Simulation summary

Within r²SCAN, a substitutional S impurity at the N site (SN) in rhombohedral In₂NP [R3m, No. 160] (1 out of 7) (remark: doubtful) is found to have a substitution energy of -2.15 eV. Within PBE, a substitutional Au impurity at the Os site (AuOs) in A15 OsMo₃ [Pm-3n, No. 223] (1 out of 8) (remark: doubtful: it includes the strain energy of another functional's geometry) is found to have a substitution energy of 0.62 eV. Within PBE, a substitutional Ta impurity at the Nb site (TaNb) (site 3 of 5) in monoclinic Nb₅C₂N₃ [Cm, No. 8] (1 out of 15) is found to have a substitution energy of -0.05 eV. Within MACE-MPA-0 (machine-learned potential), a substitutional K impurity at the Sr site (KSr) in tetragonal TlSr [P4/mmm, No. 123] (doped at 1 in 16, biaxially strained by +2.4% in the (001) plane) is found to have a substitution energy of 0.93 eV. A substitutional P impurity at the Te site (PTe) (site 2 of 2) in trigonal Cd₆SSe₃Te₂ [P3m1, No. 156] (1 out of 6) was studied in SevenNet-l3i5 (machine-learned potential), where its substitution energy equals 1.01 eV. Within LDA, P substituting for C (site 1 of 6) in SnSi5C6 [P3m1] (1 in 18) (remark: doubtful: it includes the strain energy of another functional's geometry) is found to have a substitution energy of 1.62 eV. Mg substituting for Al in hcp Al [P63/mmc] (1 in 48) was studied in PBEsol, where its substitution energy equals 0.17 eV. A substitutional Sb impurity at the Si site (SbSi) in zincblende SiGe (1 out of 16) was studied in WC, where its substitution energy equals 0.85 eV. Within PBE, a substitutional Cl impurity at the O site (ClO) (next to 2 Re) in tetragonal ReWO₆ [P4/mmm, No. 123] (1 out of 24) (remark: doubtful) is found to have a substitution energy of 2.10 eV. A substitutional Cd impurity at the Al site (CdAl) in zincblende AlAs [F-43m, No. 216] (1 out of 27) was studied in PBE, where its substitution energy equals 1.60 eV. Within rev-vdW-DF2, a substitutional Cl impurity at the S site (ClS) (site 1 of 3) in trigonal Pt₄S₃Se₅ [P3m1, No. 156] (1 out of 9) is found to have a substitution energy of 0.51 eV. A substitutional Cd impurity at the Ga site (CdGa) (site 2 of 2) in trigonal Al₃Ga₂InN₆ [P3m1, No. 156] (1 out of 6) was studied in LDA (remark: doubtful: it includes the strain energy of another functional's geometry), where its substitution energy equals 3.71 eV.